Simulation summary

| formula | symmetry | theory | remark | result | measured |
|---|---|---|---|---|---|
| monoclinic Li$_{2}$SnS$_{3}$ | C2/c | DFT (r2SCAN) | - | energy above hull 8 meV/atom; cohesive energy 3.59 eV/atom; density 3.47 g/cm³; formation energy with spin-orbit coupling -1.042 eV/atom | density = 3.507 g/cm³ (monoclinic, X-ray density) |
| MgCuAs | P4/nmm | DFT (r2SCAN) | - | mean phonon frequency 156 cm-1; Debye temperature of the mean phonon frequency 298 K; widest phonon gap 12 cm-1; zero point energy 28.9 meV/atom; isochoric specific heat at 298 K 0.436 J/(g K) | - |
| orthorhombic Ag$_{2}$SnTe$_{3}$ | Cmc2$_{1}$ | r²SCAN+SOC | The undoped crystal's own electrons and holes change the coefficient by 10 μV/K or more up to 10¹⁸ per cm³ at 300 K, up to 10¹⁹ at 600 K and up to 10²⁰ at 900 K, and the second set's often at heavier doping and lower temperature too. Those values, of which some even have their sign reversed, hang on the gap, and on giving electrons and holes the same relaxation time. r2SCAN usually makes a gap too narrow. HSE06 gives these bands a gap of 0.38 eV | undoped Seebeck coefficient (300 K) -135 μV/K; undoped Seebeck coefficient (600 K) -99 μV/K; undoped Seebeck coefficient (900 K) -46 μV/K | - |
| β-strontium uranate | - | DFT (r2SCAN) | - | vibrational free energy (50 K) 54 meV/atom; vibrational free energy (100 K) 51 meV/atom; vibrational free energy (200 K) 38 meV/atom; vibrational free energy (298 K) 16 meV/atom; vibrational free energy (600 K) -89 meV/atom; vibrational free energy (1000 K) -285 meV/atom | - |